Computed values

rock-salt MgO, nitrogen replacing oxygen next to a vacant magnesium site, charge 0, spin 1/2, about Cs symmetry, nucleus: Mg with 5 O at 1.96 to 2.14 Å and 1 N at 2.10 Å, 2.1 Å from the atom with the most spin
functional: PBEsol on HSE06 geometries
remark: this charge is never the stable one; the isotropic part lacks core polarization
isotropic ²⁵Mg hyperfine coupling a: 2.67 MHz
axial ²⁵Mg hyperfine coupling b (A∥ = a + 2b): -1.17 MHz

single F atom adsorbed on Al(100)
functional: transition-state theory on r2SCAN+rVV10
remark: this method missed its lab check on barriers
rate per path of hopping in the easiest direction (25 °C): 1.5e+09 s⁻¹
rate per path of hopping in the easiest direction (100 °C): 8.7e+09 s⁻¹
rate per path of hopping in the easiest direction (250 °C): 6.4e+10 s⁻¹
rate per path of hopping in the easiest direction (400 °C): 1.9e+11 s⁻¹